Computed values

| Formula | Functional | γ_surf [J/m²] | Threshold chemical potential for clearing [eV] | Distance to the nearest phase transition [eV] |
|---|---|---|---|---|
| B-doped Si(001) with +3% applied strain in H ambient (Δμ_H = −0.13 eV) | r2SCAN | 0.420 | -1.07 | 0.077 |